{"compound": "Sc–N bond cleavage in ScCl2(H2O)-NHSc(OH)2(H2O) (a cluster model of ScN) by HF together with H3O⁺ in aqueous solution", "system": "3 additional explicit water molecules, 1 M preassociated etchant, incoming ligand binds to the metal first", "method": "ωB97M-V/SMD//B3LYP-D4", "remark": "this method missed its lab check; no saddle was found, so a constrained structure stands in for it; a structure keeps a stray imaginary mode; includes the metal's uptake of water; the metal may hold too few waters; forms with a further bridge, which can be much lower, were left out", "electronic energy of the second transition state (Sc–N bond breaking) with respect to the isolated reactants [kJ/mol]": -218.4}